Calculated properties

Calculations on gaseous WMe5 (name: pentamethyltungsten) with r2SCAN-D4//ωB97X-D3(BJ) (remark: not checked against measurements) yield a vertical IP of 6.50 eV, an adiabatic ionization energy of 6.36 eV, a vertical EA of 0.02 eV, an adiabatic electron affinity (EA_a) of 0.71 eV and a negative-ion vertical detachment energy of 1.49 eV.
With r2SCAN-D4//ωB97X-D3(BJ), we obtain for gaseous Cu(NMe2) (name: (dimethylamido)copper) (remark: not checked against measurements) a vertical IP of 6.98 eV, a vertical EA of 0.92 eV, an adiabatic electron affinity (EA_a) of 0.98 eV and a negative-ion vertical detachment energy of 1.14 eV.
Calculations on gaseous TaCl2Br3 (name: tribromodichlorotantalum) with PBE0-D3(BJ)//ωB97X-D3(BJ) (remark: not checked against measurements) yield a vertical IP of 10.00 eV, an adiabatic IE with rearrangement upon ionization of 9.28 eV, a vertical EA of 2.42 eV, an adiabatic electron affinity (EA_a) of 2.62 eV and a negative-ion vertical detachment energy of 2.83 eV.
With CCSD(T)//ωB97X-D3(BJ), we obtain for gaseous TaHF3 (name: trifluorohydridotantalum) (remark: not checked against measurements) a vertical IP of 8.45 eV, an adiabatic ionization energy of 7.64 eV, a vertical EA of 0.56 eV, an adiabatic electron affinity (EA_a) of 1.34 eV and a negative-ion vertical detachment energy of 2.11 eV.
With r2SCAN-D4//ωB97X-D3(BJ), we obtain for gaseous GeH3(vinyl) (name: vinylgermane) (remark: not checked against measurements) a vertical IP of 9.93 eV and an adiabatic ionization energy of 9.38 eV.
With CCSD(T)//ωB97X-D3(BJ), we obtain for gaseous CFBrI2 (name: bromofluorodiiodomethane) a vertical IP of 9.46 eV.
With CCSD(T)//ωB97X-D3(BJ), we obtain for gaseous RhMe(CO) (name: carbonyl(methyl)rhodium) (remark: not checked against measurements) a vertical IP of 7.99 eV, an adiabatic ionization energy of 7.91 eV, a vertical EA of 0.41 eV, an adiabatic electron affinity (EA_a) of 1.44 eV and a negative-ion vertical detachment energy of 2.33 eV.
Calculations on gaseous Ta(NEt)I3 (name: (ethylimido)triiodotantalum) with B2GP-PLYP-D3(BJ)//ωB97X-D3(BJ) (remark: not checked against measurements) yield a vertical IP of 9.09 eV, an adiabatic ionization energy of 8.91 eV and an adiabatic electron affinity (EA_a) of 1.45 eV.
Calculations on gaseous ZrF3(NH2) (name: amidotrifluorozirconium) with CCSD(T)//ωB97X-D3(BJ) (remark: not checked against measurements) yield a vertical IP of 10.63 eV, an adiabatic ionization energy of 9.84 eV, an adiabatic electron affinity (EA_a) of 0.26 eV and a negative-ion vertical detachment energy of 1.54 eV.
Calculations on gaseous WF5(NH2) (name: amidopentafluorotungsten) with B2GP-PLYP-D3(BJ)//ωB97X-D3(BJ) (remark: not checked against measurements) yield a vertical IP of 11.54 eV, an adiabatic ionization energy of 10.27 eV, a vertical EA of 2.07 eV, an adiabatic electron affinity (EA_a) of 2.58 eV and a negative-ion vertical detachment energy of 3.05 eV.
With CCSD(T)//ωB97X-D3(BJ), we obtain for gaseous H2NO (name: aminoxyl radical) (remark: not checked against measurements) a vertical IP of 9.31 eV, an adiabatic ionization energy of 9.04 eV, an adiabatic electron affinity (EA_a) of 0.21 eV and a negative-ion vertical detachment energy of 0.72 eV.
With CCSD(T)//ωB97X-D3(BJ), we obtain for gaseous HfCl4 (name: hafnium tetrachloride) (remark: not checked against measurements) a vertical IP of 12.06 eV, an adiabatic ionization energy of 11.51 eV, a vertical EA of 0.39 eV, an adiabatic electron affinity (EA_a) of 1.14 eV and a negative-ion vertical detachment energy of 2.25 eV.